When the nickel rhodium silicide Ni₃RhSi₈ [Pm3̄m, no. 221] is calculated with PBEsol, the bulk modulus K is 170 GPa.